bixbyite In2O3 in Ia-3, Ge on In's site next to Zn on In's site, charge +1, spin 1/2, on the In site with 6 O at a mean 2.18 Å and the In site with 6 O at a mean 2.19 Å, about C1 symmetry by DD-PBE0 on HSE06 geometries (remark: a lower, rearranged state exists) -> net spin on all the Ge atoms 0.00 electrons, net spin on all the In atoms -0.02 electrons, net spin on all the O atoms 1.02 electrons, net spin on all the Zn atoms 0.01 electrons
zinc blende SiGe, Pt_Si center, chemically ordered alloy, defect charge +1, spin state S = 1/2, approximate point group C3v by DD-PBE0 on HSE06 geometries (remark: sensitive to the k-mesh) -> net spin on all the Ge atoms 0.50 electrons, net spin on all the Pt atoms 0.20 electrons, net spin on all the Si atoms 0.30 electrons